PET-MAD-S 1.6+D3(BJ) (machine-learned potential) predicts that monoclinic CdSnAsSb [Cc, no. 9] has a shear modulus (Hill average) of 20.02 GPa, a Young's modulus (Hill average) of 52.88 GPa, a Poisson's ratio (Hill average) of 0.321, a longitudinal speed of sound in a polycrystal of 3.634 km/s, a transverse speed of sound in a polycrystal of 1.867 km/s and an elastic Debye temperature of 198.3 K. hybrid DFT (HSE06) predicts that tetragonal intermetallic Ag5Ga4 [I4/mmm, no. 139] (remark: doubtful: it includes the strain energy of another functional's geometry) has a formation energy of 0.04 eV per atom. optB88-vdW gives trigonal Pb3Se2Te [P-3m1, no. 164] a calculated smallest direct gap of 0.498 eV. DFT (r2SCAN) predicts that PdIn [Pm-3m] has a density of states within about 0.4 eV of the Fermi level of 0.310 states/eV per atom.